Relaxed structures from a DFT study of the reaction In(CH3)2* → InCH3* + CH3(g) (desorption of a radical) at a surface As atom on otherwise clean InAs(110)

They can include metastable forms and reference structures, such as a clean host or a free molecule. Learned potentials proposed many of the starting structures, and made any amorphous part.

A slab (As30C3H21In31), relaxed in r2SCAN+rVV10 with the first 24 atoms held:
85
Lattice="12.9031 0 0 0 12.1652 0 0 0 27.5" pbc="T T F"
H 0 1.01 6
H 4.301 1.01 6
H 8.602 1.01 6
H 0 7.093 6
H 4.301 7.093 6
H 8.602 7.093 6
H 2.151 3.679 6.18
H 6.452 3.679 6.18
H 10.753 3.679 6.18
H 2.151 9.761 6.18
H 6.452 9.761 6.18
H 10.753 9.761 6.18
In 0 0 7.429
In 4.301 0 7.429
In 8.602 0 7.429
As 2.151 4.562 7.429
As 6.452 4.562 7.429
As 10.753 4.562 7.429
In 0 6.083 7.429
In 4.301 6.083 7.429
In 8.602 6.083 7.429
As 2.151 10.645 7.429
As 6.452 10.645 7.429
As 10.753 10.645 7.429
In 2.15 2.938 9.516
In 6.45 2.95 9.536
In 10.753 2.951 9.538
In 2.16 9.033 9.541
In 6.446 9.028 9.532
In 10.748 9.034 9.534
As 4.301 1.422 9.607
As 8.602 1.429 9.603
As 12.901 1.42 9.61
As 0 7.518 9.602
As 4.302 7.5 9.615
As 8.601 7.508 9.607
As 6.452 4.438 11.721
As 10.749 4.437 11.731
As 2.153 4.473 11.664
In 8.598 5.974 11.728
In 12.889 5.982 11.717
As 2.152 10.499 11.747
As 6.457 10.508 11.724
As 10.743 10.511 11.728
In -0.001 12.032 11.718
In 4.305 12.033 11.712
In 8.597 12.053 11.716
In 4.32 5.986 11.757
As 4.319 1.428 13.848
As 8.56 1.448 13.847
In 2.178 2.951 13.808
As 0.003 1.443 13.851
In 10.729 2.937 13.938
As 4.311 7.439 13.93
As 0.009 7.529 13.868
As 8.583 7.507 13.882
In 6.407 9.029 13.947
In 6.421 3.031 13.979
In 2.213 9.022 13.985
In 10.736 9.033 13.95
In 12.756 5.553 15.54
In 8.595 11.637 15.533
In 12.892 11.613 15.522
In 8.557 5.527 15.581
In 4.318 11.637 15.572
As 2.199 4.482 15.978
In 4.507 5.988 16.153
As 6.455 4.218 16.315
As 10.697 4.208 16.285
As 6.462 10.335 16.267
As 10.744 10.344 16.261
As 2.147 10.369 16.284
H 4.668 1.717 17.242
In 2.006 2.378 17.514
H 12.547 0.954 17.815
H 3.241 7.732 17.843
C 4.188 7.2 17.928
C 3.945 1.565 18.047
H 4.997 7.926 18.022
H 3.87 0.51 18.32
C 0.111 1.776 18.364
H 12.318 2.613 18.358
H 4.173 6.558 18.81
H 4.326 2.113 18.912
H 0.283 1.431 19.384

A slab (As30C2H18In31, net moment 1 μB), relaxed in r2SCAN+rVV10 with the first 24 atoms held:
81
Lattice="12.9031 0 0 0 12.1652 0 0 0 27.5" pbc="T T F"
H 0 1.01 6
H 4.301 1.01 6
H 8.602 1.01 6
H 0 7.093 6
H 4.301 7.093 6
H 8.602 7.093 6
H 2.151 3.679 6.18
H 6.452 3.679 6.18
H 10.753 3.679 6.18
H 2.151 9.761 6.18
H 6.452 9.761 6.18
H 10.753 9.761 6.18
In 0 0 7.429
In 4.301 0 7.429
In 8.602 0 7.429
As 2.151 4.562 7.429
As 6.452 4.562 7.429
As 10.753 4.562 7.429
In 0 6.083 7.429
In 4.301 6.083 7.429
In 8.602 6.083 7.429
As 2.151 10.645 7.429
As 6.452 10.645 7.429
As 10.753 10.645 7.429
In 2.151 2.933 9.516
In 10.751 2.938 9.527
In 6.451 2.955 9.535
In 2.176 9.029 9.531
In 6.453 9.033 9.539
In 10.729 9.036 9.534
As -0.001 1.406 9.634
As 4.309 1.424 9.605
As 8.593 1.426 9.605
As 4.311 7.495 9.623
As 8.596 7.498 9.618
As 12.902 7.541 9.575
As 6.453 4.436 11.72
As 2.152 4.469 11.661
As 10.746 4.468 11.684
In 12.9 5.988 11.664
As 2.196 10.506 11.727
As 10.713 10.522 11.727
In 0.009 11.983 11.733
In 4.334 12.052 11.72
In 8.57 12.063 11.727
In 4.323 5.98 11.77
In 8.579 5.988 11.769
As 6.454 10.474 11.759
As 12.897 7.694 13.697
As 4.341 1.456 13.85
In 2.186 2.959 13.817
As 0 1.427 13.9
As 8.562 1.47 13.86
In 10.728 2.962 13.851
In 2.286 9.014 13.94
In 10.61 9.025 13.932
In 6.447 3.089 14.004
As 4.314 7.347 13.997
As 8.578 7.364 13.999
In 6.44 8.94 13.973
In 0.004 5.769 15.349
In 12.894 11.504 15.516
In 4.316 11.638 15.533
In 8.575 11.641 15.529
As 10.902 4.318 16.148
As 2.063 4.357 16.07
In 8.437 5.798 16.247
In 4.47 5.87 16.261
As 2.18 10.319 16.251
As 6.447 10.33 16.256
As 10.706 10.316 16.252
As 6.394 4.095 16.397
In 0.064 2.73 16.806
H 3.057 7.605 17.838
C 4.041 7.153 17.956
H 4.793 7.942 18.001
H 1.066 0.598 18.249
H 12.181 0.501 18.255
C 0.139 1.166 18.314
H 4.071 6.563 18.872
H 0.109 1.694 19.27

A slab (As30C2H18In31, net moment 1 μB), relaxed in r2SCAN+rVV10 with the first 24 atoms held:
81
Lattice="12.9031 0 0 0 12.1652 0 0 0 27.5" pbc="T T F"
H 0 1.01 6
H 4.301 1.01 6
H 8.602 1.01 6
H 0 7.093 6
H 4.301 7.093 6
H 8.602 7.093 6
H 2.151 3.679 6.18
H 6.452 3.679 6.18
H 10.753 3.679 6.18
H 2.151 9.761 6.18
H 6.452 9.761 6.18
H 10.753 9.761 6.18
In 0 0 7.429
In 4.301 0 7.429
In 8.602 0 7.429
As 2.151 4.562 7.429
As 6.452 4.562 7.429
As 10.753 4.562 7.429
In 0 6.083 7.429
In 4.301 6.083 7.429
In 8.602 6.083 7.429
As 2.151 10.645 7.429
As 6.452 10.645 7.429
As 10.753 10.645 7.429
In 2.156 2.94 9.524
In 10.748 2.939 9.523
In 6.453 2.964 9.546
In 2.181 9.028 9.534
In 6.441 9.041 9.544
In 10.728 9.026 9.53
As 0 1.419 9.602
As 4.313 1.422 9.614
As 8.592 1.42 9.614
As 0.002 7.542 9.579
As 4.312 7.493 9.622
As 8.585 7.507 9.612
As 2.16 4.48 11.673
As 6.451 4.462 11.734
As 10.75 4.481 11.675
In 0.006 6.003 11.677
As 2.186 10.491 11.735
As 10.711 10.49 11.728
In 4.324 12.039 11.728
In 8.574 12.041 11.731
In 12.899 11.95 11.654
In 4.31 6.007 11.787
In 8.596 6.001 11.755
As 6.451 10.461 11.777
As 0.002 1.405 13.705
In 2.128 2.945 13.817
In 10.768 2.913 13.801
As 0.028 7.643 13.777
As 4.296 1.443 13.858
As 8.571 1.455 13.851
In 6.416 3.006 13.955
As 4.267 7.395 14.011
As 8.64 7.47 13.969
In 6.409 8.957 14.02
In 2.234 9.106 14.027
In 10.752 9.12 14.023
In 0.002 5.67 15.396
In 8.515 5.45 15.647
In 4.307 11.649 15.585
In 8.604 11.651 15.56
In 0.006 11.942 15.764
As 2.039 4.236 16.122
As 10.869 4.237 16.126
In 4.413 5.865 16.22
As 6.418 4.123 16.345
As 6.459 10.356 16.283
As 2.118 10.452 16.316
As 10.791 10.452 16.309
In 0.119 2.613 17.237
H 3.068 7.607 17.837
C 4.017 7.087 17.968
H 4.814 7.824 18.071
H 3.977 6.459 18.857
C 12.804 2.595 19.41
H 11.892 2.063 19.674
H 12.749 3.631 19.739
H 0.767 2.103 19.85
